{"compound": "CoPt₂Pd", "space_group": "P4/mmm, No. 123", "method": "DFT-HSE06", "net moment [μB/atom]": 0.75}
{"compound": "Co2Fe3", "space_group": "C2/m", "system": "+1.2% biaxial strain in the (001) plane", "method": "DFT-r2SCAN", "net moment [μB/atom]": 2.41}
{"compound": "monoclinic NiWO₄", "system": "-1% biaxial strain in the (001) plane", "method": "DFT-HSE06", "remark": "not the ground state", "net moment [μB/atom]": 0.33}
{"compound": "La₂GaFeO₆", "space_group": "R-3, No. 148", "method": "DFT (LDA)", "remark": "not the ground state", "net moment [μB/atom]": 0.50}
{"compound": "Ca2ZrFeO6", "space_group": "Fm-3m", "system": "on the lattice of Ba2ZrFeO6", "method": "MS-B86bl", "net moment [μB/atom]": 0.20}
{"compound": "MnSi₂", "space_group": "P4/mmm, No. 123", "method": "MS2", "net moment [μB/atom]": 0.26}
{"compound": "D03-ordered Fe₃Al", "method": "r2SCAN+SOC", "net moment [μB/atom]": 1.87, "measured": "saturation moment per atom 1.3 μB"}
{"compound": "L12 Mn3Ge", "space_group": "Pm-3m", "system": "+1% biaxial strain in the (001) plane", "method": "DFT-r2SCAN", "net moment [μB/atom]": 2.36, "measured": "unstrained Mn3Ge (D0_22, I4/mmm): saturation moment per atom 0.23 μB (298 K, composition Mn3.4Ge)"}
{"compound": "YbCo₂", "space_group": "I4₁/amd, No. 141", "method": "optB88-vdW", "remark": "4f moments left out", "net moment [μB/atom]": 0.65}
{"compound": "La₂Ru₃Mn", "space_group": "R-3m, No. 166", "method": "DFT-r2SCAN", "net moment [μB/atom]": 0.47}
{"compound": "TiTaCd₂", "space_group": "P4/mmm, No. 123", "method": "PBEsol+SOC", "net moment [μB/atom]": 0.23}
{"compound": "PrPdSn", "space_group": "P-62m, No. 189", "method": "MS1", "net moment [μB/atom]": 0.74}
{"compound": "AgFeSe₂", "space_group": "I-42d, No. 122", "system": "on the lattice of AgFeS2", "method": "HISS", "net moment [μB/atom]": 0.00}
{"compound": "ScVO₂Br₂", "space_group": "Pmm2, No. 25", "method": "PBEsol+SOC", "net moment [μB/atom]": 0.33}
{"compound": "K₂MoBr₆", "space_group": "R-3, No. 148", "method": "DFT (LDA)", "net moment [μB/atom]": 0.22}
{"compound": "VZrCrRu", "space_group": "P4mm, No. 99", "system": "on the lattice of TaZrCrRu", "method": "LAK", "remark": "doubtful", "net moment [μB/atom]": 0.19}